Calculated properties

ordered Hf₀.₅Ti₀.₅NiW (space group Imm2, #44) by r²SCAN -> lowest optical-branch frequency at the BZ center (negative for an imaginary mode) 33.75 1/cm